First-principles data

| Formula | Symmetry | Case | Method | Remark | Result |
|---|---|---|---|---|---|
| wurtzite gallium nitride | - | Na on the Ga site | DFT (r2SCAN) | this charge state isn't settled | Bader charge of the Na atom (defect charge +1) 0.83 e; Bader charge of the Na atom (defect charge 0) 0.82 e |
| CuAu-ordered GaAlAs2 | - | Na on the Ga site, ordered alloy | DFT (r2SCAN) | - | Bader charge of the Na atom (defect charge -1) 0.78 e; Bader charge of the Na atom (defect charge -2) 0.78 e |
| GaAl7N8 | No. 8 | interstitial Na atom, ordered alloy | DFT (r2SCAN) | this charge state isn't settled | Bader charge of the Na atom (defect charge -1) 0.77 e |
| indium antimonide-I | - | Na on the In site | r²SCAN+rVV10 | this charge state isn't settled | Bader charge of the Na atom (defect charge 0) 0.81 e; Bader charge of the Na atom (defect charge -2) 0.81 e |
| indium gallium zinc oxide (ZnInGaO4) | No. 160 | Na on the Zn site | DFT (r2SCAN) | - | Bader charge of the Na atom (defect charge -1) 0.86 e |